{"compound": "SnZrTiS6", "space_group": "Cm", "system": "+0.8% biaxial strain in the (001) plane", "method": "r2SCAN+D3(BJ)", "E_strain [meV/atom]": 0.806, "average in-plane stress (σxx + σyy)/2 (tensile > 0) [GPa]": 0.723}
{"compound": "ZnCuIr2", "space_group": "P4mm", "system": "-0.75% uniaxial strain along [100]", "method": "MACE-MPA-0 (machine-learned potential)", "E_strain [meV/atom]": 0.726, "uniaxial stress (tension positive) [GPa]": -2.285}
{"compound": "fergusonite TaYO4", "space_group": "C2/c", "system": "+3% uniaxial strain along [100]", "method": "r2SCAN meta-GGA", "E_strain [meV/atom]": 5.546, "uniaxial stress (tension positive) [GPa]": 4.272}
{"compound": "full-Heusler AlFeCo2", "system": "-3% biaxial strain in the (001) plane, other dimensions held", "method": "EAM (force field)", "E_strain [meV/atom]": 27.43, "average in-plane stress (σxx + σyy)/2 (tensile > 0) [GPa]": -12.82}
{"compound": "In2BiSbS6", "space_group": "Pmn21", "system": "+1.5% biaxial strain in the (100) plane, other dimensions held", "method": "MACE-MPA-0 (machine-learned potential)", "E_strain [meV/atom]": 1.387, "average in-plane stress (σxx + σyy)/2 (tensile > 0) [GPa]": 0.534}
{"compound": "Al3PAs2", "space_group": "Imm2", "system": "+3% biaxial strain in the (001) plane, other dimensions held", "method": "GFN1-xTB (tight binding)", "E_strain [meV/atom]": 16.60, "average in-plane stress (σxx + σyy)/2 (tensile > 0) [GPa]": 3.827}
{"compound": "LiCsGeF6", "space_group": "P312", "system": "-1.5% biaxial strain in the (0001) plane", "method": "r2SCAN+rVV10", "E_strain [meV/atom]": 1.340, "average in-plane stress (σxx + σyy)/2 (tensile > 0) [GPa]": -0.906}
{"compound": "Al2Mg2S2Se3", "space_group": "P-3m1", "system": "-4.5% uniaxial strain along [1-100], other dimensions held", "method": "rVV10", "E_strain [meV/atom]": 15.04, "uniaxial stress (tension positive) [GPa]": -4.802}
{"compound": "2H-AlN", "system": "-2.25% biaxial strain in the (11-20) plane", "method": "PET-OMAD-S (machine-learned potential)", "E_strain [meV/atom]": 12.88, "average in-plane stress (σxx + σyy)/2 (tensile > 0) [GPa]": -8.537}
{"compound": "Zn2MgO3", "space_group": "I4/mmm", "system": "-0.8% biaxial strain in the (001) plane", "method": "r2SCAN meta-GGA", "E_strain [meV/atom]": 1.118, "average in-plane stress (σxx + σyy)/2 (tensile > 0) [GPa]": -2.305}
{"compound": "ordered Mg0.5Cd0.5O", "space_group": "R-3m", "system": "+1% biaxial strain in the (0001) plane", "method": "PET-OMat-S (machine-learned potential)", "E_strain [meV/atom]": 1.829, "average in-plane stress (σxx + σyy)/2 (tensile > 0) [GPa]": 2.473}
{"compound": "BN", "space_group": "Fmm2", "system": "+5.4% shear strain between [001] and [010]", "method": "vdW-DF3-opt2", "E_strain [meV/atom]": -0.302, "tangential stress [GPa]": -0.194}